r2SCAN predicts that CaY3Ir in P21/m has a Js of 0.047 T and a spin polarization of the density of states at the Fermi level of 4 %.

r2SCAN predicts that FeNi₇ in Fm3̄m has a Js of 1.09 T and a spin polarization of the density of states at the Fermi level of -67 %.

r2SCAN predicts that LaAl3AmO7 in P21 has a Js of 0.50 T.

r²SCAN+rVV10 predicts that Rb₂Ac₂NpS₆ in C2/m has a Js of 0.095 T.

r²SCAN+U predicts that Ba₂YUO₆ in I4/m has a Js of 0.071 T.

r2SCAN gives BaNbF₆ in R3̄m a Js of 0.061 T.

r2SCAN gives Ba4RhIr2O10 in Cmc21 a Js of 0.046 T.

r2SCAN predicts that TlPuO in P4/nmm has a Js of 0.90 T and a spin polarization of the density of states at the Fermi level of 62 %.

r2SCAN gives Hf₄MnIn₃ in P4/mmm a Js of 0.15 T and a spin polarization of the density of states at the Fermi level of 5 %.

r2SCAN gives Cr2Fe5SiB2 in P4/mbm a Js of 0.23 T and a spin polarization of the density of states at the Fermi level of 89 %.

r2SCAN gives SrY₃Ir in P2₁/m a Js of 0.004 T and a spin polarization of the density of states at the Fermi level of 1 %.

r2SCAN predicts that Mo₂FeNi in P4/mmm has a Js of 0.30 T and a spin polarization of the density of states at the Fermi level of 3 %.

r²SCAN+U gives Mg₃₀ZnCrO₃₂ in P4/mmm a Js of 0.078 T.

r²SCAN+U gives SrLa₇Mn₈O₂₄ in Pm3̄m a Js of 0.76 T and a spin polarization of the density of states at the Fermi level of 100 %.

r²SCAN+rVV10 gives HgUBr₃ in R3̄ a Js of 0.19 T.

r2SCAN predicts that La₇GeN₅ in Cmcm has a Js of 0.024 T and a spin polarization of the density of states at the Fermi level of 12 %.

r²SCAN+U gives LaCe2O4I in P4/mmm a Js of 0.14 T.

r2SCAN gives AmS₂O₉ in P1̄ a Js of 0.21 T.

r²SCAN+U predicts that Rb3CeV2O8 in P-3m1 has a Js of 0.045 T.

r2SCAN gives Sc5Ir4Al in P4/mmm a Js of 0.005 T and a spin polarization of the density of states at the Fermi level of 9 %.

r2SCAN predicts that Ag₂Co₂NpS₆ in C2/m has a Js of 0.18 T.

r2SCAN predicts that Np₃AmO₈ in R3̄m has a Js of 1.03 T and a spin polarization of the density of states at the Fermi level of 100 %.

r²SCAN+U+rVV10 predicts that InVBr₄ in C2/m has a Js of 0.14 T and a spin polarization of the density of states at the Fermi level of 14 %.

r2SCAN gives Y5Sc4Mg in P2/m a Js of 0.21 T and a spin polarization of the density of states at the Fermi level of -5 %.

r2SCAN gives CeMn₂Si₂ in I4/mmm a Js of 0.14 T and a spin polarization of the density of states at the Fermi level of 21 %.

r²SCAN+U predicts that CuV₅O₁₂ in C2 has a Js of 0.098 T.

r²SCAN+rVV10 gives FrMnTe2 in C2/c a Js of 0.30 T and a spin polarization of the density of states at the Fermi level of 100 %.

r2SCAN predicts that YAm₂O₆ in Immm has a Js of 0.92 T and a spin polarization of the density of states at the Fermi level of 100 %.

r²SCAN+rVV10 predicts that Ag₂RhBr₆ in P3̄1m has a Js of 0.043 T and a spin polarization of the density of states at the Fermi level of -43 %.

r²SCAN+U predicts that BaBi₂CoO₂(PO₄)₂ in P2₁/c has a Js of 0.16 T.

r2SCAN predicts that ordered Zr₀.₂Ti₀.₈Co in P4/mmm has a Js of 0.39 T and a spin polarization of the density of states at the Fermi level of 64 %.

r²SCAN+U predicts that Na₂TlMnF₈ in C2/m has a Js of 0.28 T.